Simulation summary

- Be-doped polar orthorhombic HfO₂ (Pca2₁) with Be on 3.12% of cation sites and charge-compensating vacancies on 1.56% of O sites, on a (111) polar-phase template at -2% epitaxial strain, in its own energetically favored orientation, one Hf₃₁BeO₆₃ quasirandom configuration: DFT-PBEsol (remark: not checked against measurements) shortest axis of the pseudocubic unit cell 4.989 angstrom, intermediate pseudo-cubic cell parameter 4.994 angstrom, longest pseudocubic lattice constant 5.188 angstrom
- amorphous InZnO_x (In/Zn = 1/2), O atom (bonded to 2 In and 2 Zn; 2.92 Å from the defect) at interstitial H (charge +1; as a hydroxyl; nearest metals Zn at 2.4 Å, Zn at 2.4 Å, Zn at 2.5 Å, Zn at 2.6 Å and In at 2.6 Å): DFT-r2SCAN (remark: such values missed their lab check; a learned potential made the glass; the sign means little, as η is near 1) ¹⁷O quadrupolar coupling constant C_Q -2.65 MHz, ηQ 0.93
- gaseous InH2(NMe3), name: dihydrido(trimethylamine)indium: G0W0@ωB97X-D3(BJ)//ωB97X-D3(BJ) (remark: not checked against measurements) BE of occupied level 13 (levels counted from the highest, degeneracies grouped) 23.2 eV, BE of occupied level 14 (levels counted from the highest, degeneracies grouped) 23.8 eV, BE of occupied level 15 (levels counted from the highest, degeneracies grouped) 29.6 eV
- bare Cu(111) surface, O atom (bonded to C and Ti; one of 2 alike) of intact adsorbed Ti(OMe)4, 1.14 nm⁻² coverage: r2SCAN on r2SCAN+rVV10 geometries (remark: the hole is probably overscreened in this small cell; a charge-transfer final state, so the main line may lie higher) Q_Bader of O (final state, incl. core-hole charge) -0.69 e, extra electrons in the adsorbate's Bader volumes with the core hole relative to the ground state (overestimate of charge transfer) 0.68
- reaction CH₂CH(CH₂)O* + O* → CH₂CH(CH)O* + OH* on the Pt(111) surface: r2SCAN+rVV10//rev-vdW-DF2 (remark: the same calculation in rev-vdW-DF2 missed its lab check) Ea relative to separately adsorbed reactants 1.49 eV
- ZnF₂(110) slab, ligand transfer F* + SiBr4 → Br* + SiFBr3, which hands Br to a top Zn atom (originally bonded to 5 F), surface unit cell of 1.65 nm²: RPBE//r2SCAN+rVV10 (remark: r2SCAN+rVV10 missed its lab check on barriers; a more strongly bound state lies off this path) effective barrier including desorption, defined as the largest rise from any state to a later state 1.05 eV
- interstitial H near the interface of pseudomorphic Si on Si0.75Ge0.25(001), Δz = 4.1 Å into Si from interface 1, 2 Si bonded in the +1 state, 1 Si in the -1 state: DFT-r2SCAN (remark: one site in one model; the same calculation in HSE06 missed its lab check) U_eff (q = 0) -0.05 eV
- fluorinated β-Ga₂O₃(010) with 11.6 F/nm², ligand transfer F* + SiF3Cl → Cl* + SiF4, which hands Cl to a top Ga atom (originally bonded to 3 F and 2 O), surface unit cell of 1.37 nm²: ωB97M-V//r2SCAN+rVV10 (remark: r2SCAN+rVV10 missed its lab check on barriers; a more strongly bound state lies off this path; includes a rearrangement after desorption; the barrier may be largely the molecule's release from another site; the surface is metastable, as it has a lower form) effective barrier including desorption, defined as the largest rise from any state to a later state 0.48 eV
- alpha-alumina, Pt_Al, spin magnetic moments of 1 and 2 μB in charge states 0 and -1, respectively: DFT-r2SCAN (remark: such energies were too low in their lab check) classical (Franck-Condon) emission energy for radiative electron capture at charge 0 1.49 eV, vertical excitation energy from the defect level to the CBM, initial charge state -1 4.65 eV, vertical emission energy for radiative hole capture at charge state -1 2.50 eV, Franck-Condon photoionization energy for hole release from charge 0 5.66 eV
- a-InGaZnO₄ terminated by OH at an areal density of 6.9 nm⁻², band of the rock of CH3 bonded to N (mixed with the antisymmetric N-C stretch of CH3 bonded to N; the 4th highest in wavenumber of 4 such; one mode per cell) at the reacting site before the step O-H* + O-SiMe2(NMe2)* → (O)2SiMe2* + HNMe2 (earlier: SiMe2(NMe2)2 binds at O-H and loses NMe2 as HNMe2), 1.2 nm² supercell: rev-vdW-DF2 (remark: not checked against measurements; one small patch, and a learned potential made the glass) absolute IR intensity A per cell (E-field perpendicular to the surface) 0.7 km/mol
- wurtzite AlN with Zn on 16.7% of the cation sites and Ti on 16.7% of the cation sites, (0001) film at +2% biaxial strain, one quasi-random Al32Zn8Ti8N48 cell, lowest unconstrained path found for polarization reversal in 48 formula units: DFT-r2SCAN (remark: not checked against measurements) polarization switching barrier 69.7 meV per formula unit
- fluorinated monoclinic HfO2(001), with 7.6 bridging F per nm², Cl atom (in ClF2; bonded to 2 F, and to O of the surface) of reacted ClF3 (split into ClF2 (on O) and F (on Hf)), coverage 0.95 per nm²: r2SCAN ΔSCF on r2SCAN+rVV10 geometries (remark: not checked against measurements; one of several forms of this termination; the surface is metastable, as it has a lower form; other products may be lower) initial-state component of the Cl 2p3/2 binding energy shift with respect to Cl coordinated by 3 F atoms in gaseous ClF₃ -0.32 eV
- the reaction TaH(NH2)Cp2* → TaHCp2* + NH2* on N-terminated ε-TaN(10-11): optB88-vdW//rev-vdW-DF2 (remark: this method puts whole depositions too far uphill; an adsorbate's ring lies on the surface, and has nearly left its metal) ΔEr (each adsorbed species calculated separately) -1.27 eV
- silicon, (Te_Si–S_Si) defect complex, lowest formation energy configuration for each q: DD-r2SCAN algebraically smallest eigenvalue of Pij, the elastic dipole tensor, in the +2 charge state with EF at the valence-band edge (positive if the crystal expands) 3.4 eV, intermediate principal value of the elastic dipole tensor (positive = expansive) for charge state +2, Fermi level at the VBM 3.4 eV, maximum principal elastic dipole, charge +2, EF − E_VBM = 0 (positive for expansion) 18.1 eV
- amorphous InZnO_x (In/Zn = 2/1), O atom (bonded to 3 In and 1 Zn; 3.19 Å from the defect) at interstitial H (charge -1; as a hydroxyl; nearest metals Zn at 2.1 Å, Zn at 2.4 Å, In at 2.7 Å, In at 2.8 Å and In at 2.9 Å): HSE06 on r2SCAN geometries (remark: such values missed their lab check; a learned potential made the glass; it may ionize in a larger cell; metals trap two of the electrons, and in HSE06 such forms are almost never as stable as charge +1) ¹⁷O quadrupolar coupling constant C_Q -2.56 MHz
- a Si dangling bond (backed by three O) with added O near the interface of SiO2 on Si0.5Ge0.5(001) strained to Si, 3.2 Å into the amorphous SiO2 from interface 2: DFT-HSE06 (remark: one site in one model; the site was built around H, so may be tight; a lower structure may be missing; the passivant also bonds to other atoms; not checked against measurements) binding energy of O relative to a free O atom (positive if bound), charge state -1 before and after binding 7.99 eV, binding energy relative to an isolated O atom (positive if bound) with the Fermi level at the valence band maximum of Si₀.₅Ge₀.₅ 7.03 eV, binding energy relative to an isolated O atom with the Fermi level at midgap of Si₀.₅Ge₀.₅ (positive = bound) 7.40 eV, energy cost of removing the bound O as a free atom with EF at the conduction band edge of Si₀.₅Ge₀.₅ 7.77 eV
- bromellite (beryllium oxide), B_O, -3 charge state, excluding phonon scattering by free carriers, isotropic average: PBEsol (partly with r2SCAN force constants) + T-matrix and Boltzmann transport (remark: the same calculation in r2SCAN missed its lab check on dopants that give free carriers; the defect's scattering is probably a little low) κph (T = 300 K, n_def = 1 × 10¹⁷ cm⁻³) 370 W/mK, κL at 300 K with 1 × 10¹⁸ defects/cm³ 362 W/mK, lattice thermal conductivity at 300 K for a defect concentration of 1 × 10¹⁹ cm⁻³ 301 W/mK, lattice thermal conductivity (LTC) with 1 × 10^20 defects/cm^3 at T = 300 K 145 W/mK, phonon heat conductivity for 1 × 10²¹ defects per cubic centimeter at 300 K 50.7 W/mK
- intermediate in the aqueous cleavage of the Si-O bond of Si(OH)2-O in the ring Si(OH)2O(SiH2O)4 (a cluster model of SiO2) by HF2⁻, 3 further explicit waters, etchant at 1 mol/L, associative path; at this point: adduct: ωB97M-V/SMD//B3LYP-D4 Si(central)–O(leaving) Wiberg index 0.54, IAO net charge q(Si) of the central atom 1.90 e, IAO partial charge of the leaving oxygen atom -1.00 e, new-bond Si–F Wiberg index 0.46
- hafnium silicate (#141), (P_Si–N_O) defect complex, charge +1, spin 1/2, about Cs symmetry, nucleus: N with 1 P at 1.63 Å and 2 Hf at 2.24 to 2.32 Å, part of the defect and with the most spin: r2SCAN on HSE06 geometries ¹⁴N nuclear quadrupole coupling constant 5.23 MHz, spin density integrated over the atom's Voronoi cell 0.810 electrons
- MgAl2O4 spinel (Fd-3m), vanadium (V, which isn't a vacancy) on Al's site, in the growth that favours it most, with chemical potentials relative to the elements of -2.66 eV for V and -4.32 eV for Al: r2SCAN with HSE06 band edges (remark: not checked against measurements) charge-state +2 formation energy (EF at the VB maximum) -4.37 eV, charge-state +1 formation energy (EF at the VB maximum) -2.77 eV, charge-state 0 formation energy (EF at the VB maximum) 0.30 eV, charge-state -1 formation energy (EF at the VB maximum) 5.43 eV, defect formation energy at mid-gap 0.30 eV
- amorphous InGaO_x (In/Ga = 1/2), Ga atom (neighbours O at 1.85, 1.86, 1.89 and 1.91 Å; nearest metal Ga at 3.07 Å; 6.69 Å from the defect) at an O vacancy holding one H (charge 0; as H on metal; the missing O was bonded to 1 In and 2 Ga; nearest metals Ga at 1.7 Å, Ga at 1.9 Å, Ga at 3.0 Å, Ga at 3.2 Å and In at 3.3 Å): DFT-r2SCAN (remark: not checked against measurements; a learned potential made the glass; it may ionize in a larger cell; this method's Ga and In couplings were 30 to 70% too small in two measured radicals; the isotropic part lacks core polarization; this form is never the stable one in HSE06) isotropic ⁶⁹Ga hyperfine interaction A_iso 162 MHz, smallest-magnitude principal value of the ⁶⁹Ga hyperfine tensor 158 MHz, gallium-69 principal hyperfine parameter A of intermediate magnitude 159 MHz, ⁶⁹Ga hyperfine coupling Azz (largest-magnitude principal value) 168 MHz
- reaction Zr(C2H5)Cp2Cl* → ZrCp2Cl* + C2H5* on Al-terminated D023-ZrAl3(110): optB88-vdW//rev-vdW-DF2 (remark: this method puts whole depositions too far uphill) ΔEr (each adsorbed species calculated separately) -0.68 eV
- a-WO₃, reaction W-O + HF → W-F + H-O of one molecule with one W-O bond, typical W–O bond (1.69 Å) whose attacked W has 6 O neighbours and whose leaving O has 1 W neighbours: r2SCAN+rVV10 (remark: this method missed its lab check on reaction energies; a learned potential made the glass; its cells are open ones, with large voids; the search is unsure in glasses with a metal; the attacked bond doesn't fully break) ΔE_rxn (vs. free molecule + empty glass, negative = favourable) -0.22 eV
- hydroxylated α-cristobalite SiO₂(101) (single silanols, 4.9 OH/nm²), surface O atom (bonded to H and Si, and to Ga of the adsorbate; donating an H bond to O; 0.1 Å below the adsorbate-free surface's top heavy atom) beside intact adsorbed GaI3, 0.61 nm⁻² coverage: r2SCAN on r2SCAN+rVV10 geometries Bader effective charge of oxygen in the ground state -1.48 e, Q_Bader of O (final state, incl. core-hole charge) -0.95 e